Simulation summary

La2MgIn [No. 47] was studied in DFT (r2SCAN), where its unscreened Drude plasma frequency ħω_p equals 2.96 eV, its minimum Drude plasma frequency over polarization directions equals 2.69 eV, its lowest-energy plasmon equals 11.03 eV, its LSPR quality factor −ε′/ε″ (λ = 633 nm) equals 0.22, its percentage of solar radiation absorbed by an opaque slab equals 40 % and its visible light transmittance of a 10 nm film equals 25 %.
BaCdPoO [No. 186] was studied in r2SCAN shifted to the HSE06 gap with spin–orbit coupling, where its computed absorption onset relative to the band gap equals 0.05 eV, its absorption threshold for vertical transitions at α = 10 μm⁻¹ equals 2.88 eV, its α_direct at λ = 589 nm equals 7.1 per μm and its limiting efficiency of a 0.5-micrometre-thick solar cell based on the direct absorption spectrum equals 27.2 %.
Ba6PdAg [R-3] was studied in DFT (r2SCAN), where its bulk modulus K equals 12 GPa.
EuCu4As2 [No. 166] was studied in DFT (r2SCAN), where its absolute value of eQV_zz/h at the arsenic nucleus equals 10.7 MHz and its highest pure quadrupole resonance frequency of arsenic equals 5.37 MHz.
Within DFT (r2SCAN), Na3Ho2ErS6 [C2/m] is found to have an energy separation between the two highest valence bands of 0.00 eV.
Mg2NbBO6 [No. 62] was studied in DFT (r2SCAN), where its number of electrons in occupied 4d states per Nb atom equals 2.5, its VBM-referenced center of mass of the occupied Nb 4d partial DOS equals -3.30 eV, its number of electrons in occupied 2p states per B atom equals 1.0, its VBM-referenced center of mass of the occupied B 2p partial DOS equals -4.65 eV, its number of electrons in occupied 2p states per O atom equals 5.1 and its VBM-referenced center of mass of the occupied O 2p partial DOS equals -2.26 eV.
AgZnAl [No. 44] was studied in DFT (r2SCAN), where its modulus of rigidity equals 35.9 GPa, its Young's modulus of elasticity equals 95.6 GPa, its transverse contraction ratio equals 0.33, its density ρ equals 7.03 g/cm³, its incompressibility K equals 91.4 GPa and its universal anisotropy factor A_U equals 3.9.
Experiment gives ScBr3 (R-3) an optical gap of 3.5 eV (p to d band edge, approximate, optical absorption). scandium bromide [No. 148] was studied in GW (G0W0 from r2SCAN), where its computed energy gap equals 5.4 eV.
Within hybrid DFT (HSE06), PtC10N2H8Cl2F2 [No. 2] is found to have a computed minimum direct energy gap of 3.71 eV, a computed energy gap including spin-orbit interaction of 3.48 eV and a computed lowest direct energy gap with spin–orbit effects of 3.51 eV.
K2NiS2 [No. 71] was studied in hybrid DFT (HSE06), where its computed energy gap equals 2.6 eV.
TaCu2Au3 [P4/mmm] was studied in DFT (r2SCAN), where its avg. Im ε_inter for λ from 800 to 2500 nm equals 43.
Within DFT (r2SCAN), SrCa2Pt2 [No. 127] is found to have an interband ε_2 at 3 eV of 8.0 and an interband ε_2 at 5 eV of 5.3.
Within DFT (r2SCAN), BaAl2GeS6 [No. 1] is found to have a nearest-neighbour Ge–S distance of 2.21 angstrom, a nearest-neighbour Al–S distance of 2.22 angstrom and a nearest-neighbour Ba–S distance of 3.44 angstrom.
V2F7 [No. 15] was studied in r2SCAN+U, where its largest sphere-integrated spin magnetic moment equals 1.52 μ_B, its average spin splitting within 1 eV below the valence band maximum equals 0.028 eV, its average spin splitting within 1 eV above the conduction band minimum equals 0.018 eV and its energy of the lowest competing magnetic order relative to the lowest altermagnetic order equals 0.8 meV per magnetic atom.
ZrNi2Zn [No. 194] was studied in DFT (r2SCAN), where its unscreened Drude plasma frequency ħω_p equals 4.50 eV, its lowest-energy plasmon equals 14.39 eV, its LSPR quality factor −ε′/ε″ (λ = 633 nm) equals 0.20, its percentage of solar radiation absorbed by an opaque slab equals 41 %, its visible light transmittance of a 10 nm film equals 30 % and its hyperbolic bandwidth equals 0.00 eV.
Within DFT (r2SCAN), RbOsO3 [P63/mmc] is found to have an electron effective mass of 0.82 mₑ.
Within r2SCAN+rVV10, Cs5AsS4Br2 [No. 38] is found to have a nearest-neighbour As–S distance of 2.17 angstrom, a nearest-neighbour Cs–S distance of 3.37 angstrom and a nearest-neighbour Cs–Br distance of 3.50 angstrom.
Within DFT (r2SCAN), Sr2SmPaO6 [P21/c] is found to have an E_form of -3.6 eV atom⁻¹.
La2GeP [No. 63] was studied in r2SCAN+rVV10, where its E_form equals -1.4 eV atom⁻¹.
Within hybrid DFT (HSE06), Zr2NiRuBi2 [I-42d] is found to have a computed minimum direct energy gap of 0.98 eV, a computed energy gap including spin-orbit interaction of 0.66 eV and a computed lowest direct energy gap with spin–orbit effects of 0.94 eV.
Tl3Hg2ZnF9 [No. 164] was studied in DFT (r2SCAN), where its m_e* in the ab plane equals 0.96 mₑ and its effective mass of electrons along the crystallographic c axis equals 3.9 mₑ.
MgFe3Rh4 [No. 47] was studied in DFT (r2SCAN), where its small-sphere absorption in water over the 400–700 nm range equals 9.8 μm²/μm³ and its small-sphere absorption in water over the 700–1350 nm range equals 3.3 μm²/μm³.
NiSc2GeO6 [No. 146] was studied in r2SCAN+U shifted to the HSE06 gap, where its long-wavelength index of refraction equals 2.00, its ε_∞ equals 3.99, its refractive index at 589 nm equals 2.03, its Δn (long-wavelength limit) equals 0.041, its birefringence at 589 nm equals 0.042 and its Abbe's number equals 40.
Within r2SCAN+U+rVV10 shifted to the HSE06 gap, NiOF3 [No. 2] is found to have a long-wavelength index of refraction of 1.89, an ε_∞ of 3.58, a refractive index at 589 nm of 2.24, a Δn (long-wavelength limit) of 0.554, a birefringence at 589 nm of 1.134 and an absorption threshold for vertical transitions at α = 1 μm⁻¹ of 2.33 eV.